Calculated properties

pseudocubic CdIn2Se4 by MACE-MPA-0 (machine-learned potential) → V/N 30.8 Å^3/atom